First-principles data

TaNbV2O6 (R3), tungsten at the tantalum position (W_Ta), 1 out of 4 / DFT (PBEsol) (remark: doubtful: the cells may be in different spin or electronic states, so their differences needn't come from the stated change) / N(E) within ~0.4 eV of E_F: 0.467 states/eV per atom / spin polarization around the Fermi energy: 8.57 % / net spin magnetic moment per cell: 10.99 μ_B
kingstonite (Rh3S4) / HISS / N(E) within ~0.4 eV of E_F: 0.138 states/eV per atom
Al27CuNi17 (R3m) / DFT (LDA) / N(E) within ~0.4 eV of E_F: 0.267 states/eV per atom
WMoRu5Ir (Amm2) / BEEF-vdW / N(E) within ~0.4 eV of E_F: 0.886 states/eV per atom